Simulation summary

formula; case; method; remark; E_B(Ru 3d5/2) (E_F = 0, calibrated to one experimental line) [eV]; Ru 3d5/2 relative binding energy (substrate line set to zero) [eV]
pristine ruthenium (0001) substrate; "surface Ru atom (bonded to 9 Ru, and to S of the adsorbate; level with the adsorbate-free surface's top heavy atom) beside reacted MeSO3H (split into CH3O2S (on Ru) and OH (on Ru)), coverage 0.99 × 10¹⁴ cm⁻²"; RPBE ΔSCF on r2SCAN+rVV10 geometries; "its lab check passed, but had no case like this; other products may be lower"; 279.71; -0.29